Calculated properties

Calculations on Cs2PtBr3Cl (Amm2) with r2SCAN+rVV10 yield an energy separation between the two highest valence bands of 0.00 eV.
Calculations on Ca(AsF3)(AsF6)2 (P212121) with r²SCAN yield an energy separation between the two highest valence bands of 0.00 eV.
Calculations on RbHI (C2/m, monoclinic) with r2SCAN+rVV10 yield an energy separation between the two highest valence bands of 0.05 eV.
Calculations on ordered Mg0.8Cd0.2Te (P3m1, trigonal) with r2SCAN+rVV10 yield an energy separation between the two highest valence bands of 0.00 eV.